First-principles data

| formula | space group | method | nearest-neighbour Ge–Ge distance [Å] | closest Mg–Ge contact distance [Å] | closest La–Ge contact distance [Å] |
|---|---|---|---|---|---|
| La2MgGe6 | No. 12 | DFT (r2SCAN) | 2.48 | 2.66 | 3.21 |